DFT results

When TiW3Al2C2 (P3m1) is calculated with GGA-PBEsol, the bulk modulus B0 is 200 GPa.